Compound, Symmetry, Case, Method, Remark, Result
AgCdY2, P4/mmm, -2.4% isotropic strain within the (001) plane, rSCAN, -, density of states within about 0.2 eV of the Fermi level 0.705 states/eV per atom; mean Fermi velocity 4.017 10⁵ m/s
Au3AgZn2, P4/mmm, on the lattice of Au3AgCu2, r2SCAN, -, density of states within about 0.2 eV of the Fermi level 0.278 states/eV per atom
MoSSe3Ti, P3m1, -, LDA (VWN), -, density of states within about 0.2 eV of the Fermi level 0.337 states/eV per atom
CuNiSiSr, P-6m2, -, rev-vdW-DF2, -, density of states within about 0.2 eV of the Fermi level 0.483 states/eV per atom
HfMg, P4/nmm, with the lattice vectors of HfCd, HSE06, -, density of states within about 0.2 eV of the Fermi level 0.348 states/eV per atom
Au4SbSn, P4mm, -, HSE06, doubtful: it relaxed to a cell whose proportions differ from the given one's by over 8%, density of states within about 0.2 eV of the Fermi level 0.254 states/eV per atom
Ba2CoAgC, P4/mmm, at 1.5 GPa, PBEsol, -, density of states within about 0.2 eV of the Fermi level 0.575 states/eV per atom
Hf2N4TiV, Pmm2, with the lattice vectors of Hf2ZrTiN4, HSE06, -, density of states within about 0.2 eV of the Fermi level 0.214 states/eV per atom; spin polarisation near the Fermi level -31.97 %; largest spin moment on one atom 2.088 μB
HfMgPtZn, F-43m, "+1.5% biaxial strain parallel to (001), zero out-of-plane strain", r2SCAN, -, "density of states within about 0.2 eV of the Fermi level 0.440 states/eV per atom; mean Fermi velocity 4.597 10⁵ m/s; energy relative to the unstrained cell 6.410 meV/atom; mean in-plane stress, positive in tension 3.928 GPa"
AgPtW, P4/nmm, "+2.4% biaxial strain parallel to (001), zero out-of-plane strain", PBEsol, -, "density of states within about 0.2 eV of the Fermi level 0.409 states/eV per atom; energy relative to the unstrained cell 27.80 meV/atom; mean in-plane stress, positive in tension 11.02 GPa"
CoNZn3, P4/mmm, +2% [001] uniaxial strain, PBEsol, -, "density of states within about 0.2 eV of the Fermi level 0.381 states/eV per atom; spin polarisation near the Fermi level -6.03 %; largest spin moment on one atom 0.607 μB; energy relative to the unstrained cell 3.624 meV/atom; uniaxial stress, positive in tension 4.706 GPa"
AuCaCuSi2, I-4m2, -, r2SCAN, -, "density of states within about 0.2 eV of the Fermi level 0.269 states/eV per atom; Drude plasma energy (mean over directions) 5.593 eV; Drude plasma energy (in the basal plane) 5.367 eV; Drude plasma energy (along c) 6.021 eV; resistivity times mean free path, ρλ (mean over directions) 14.40 10⁻¹⁶ Ω m²; resistivity times mean free path, ρλ (in the basal plane) 15.66 10⁻¹⁶ Ω m²"
Cu2HfLa, P4/mmm, with the lattice vectors of LaHfRh2, HSE06, -, density of states within about 0.2 eV of the Fermi level 0.793 states/eV per atom; mean Fermi velocity 4.734 10⁵ m/s
Al2CaMgPd2, P-3m1, -, r2SCAN, -, "density of states within about 0.2 eV of the Fermi level 0.391 states/eV per atom; Drude plasma energy (mean over directions) 6.222 eV; Drude plasma energy (in the basal plane) 6.930 eV; Drude plasma energy (along c) 4.482 eV; resistivity times mean free path, ρλ (mean over directions) 11.08 10⁻¹⁶ Ω m²; resistivity times mean free path, ρλ (in the basal plane) 9.270 10⁻¹⁶ Ω m²"
AsAu3Se4, P-43m, -, TASK, -, density of states within about 0.2 eV of the Fermi level 0.484 states/eV per atom
Fe7Pd, Im-3m, -, PBEsol, -, density of states within about 0.2 eV of the Fermi level 0.808 states/eV per atom; spin polarisation near the Fermi level -25.39 %; largest spin moment on one atom 2.695 μB
HfPd3, Pm-3m, -, LDA, -, density of states within about 0.2 eV of the Fermi level 0.285 states/eV per atom; mean Fermi velocity 2.744 10⁵ m/s
InGa3AsSb3, R3m, -1.5% biaxial strain in the (0001) plane, LDA, -, "density of states within about 0.2 eV of the Fermi level 0.078 states/eV per atom; energy relative to the unstrained cell 4.820 meV/atom; mean in-plane stress, positive in tension -1.857 GPa"
Ag2Au2SbSn, I4mm, -, HSE06, -, density of states within about 0.2 eV of the Fermi level 0.298 states/eV per atom
RuSi2Zr, R-3m, with the lattice vectors of ZrCoSi2, MS2, -, density of states within about 0.2 eV of the Fermi level 0.420 states/eV per atom; mean Fermi velocity 4.265 10⁵ m/s
B1 cadmium(II) selenide, -, -2.4% isotropic strain within the (110) plane, AM05, -, "density of states within about 0.2 eV of the Fermi level 0.282 states/eV per atom; mean Fermi velocity 4.248 10⁵ m/s; energy relative to the unstrained cell 9.977 meV/atom; mean in-plane stress, positive in tension -2.914 GPa"
MgGeN2, P63/mmc, on the lattice of FeGeN2, PBEsol, -, density of states within about 0.2 eV of the Fermi level 0.636 states/eV per atom
TaNiSi, P-62m, -, r2SCAN, -, density of states within about 0.2 eV of the Fermi level 0.690 states/eV per atom
AgPtTi4, P4/mmm, -, r2SCAN, -, density of states within about 0.2 eV of the Fermi level 0.547 states/eV per atom